DFT results

- Ti₂As (I4/mmm): PBEsol V/N 15.5 Å³ per atom
- Y₂SiGeO₇ (P2₁/m): MACE-MPA-0 (machine-learned potential) V/N 13.8 Å³ per atom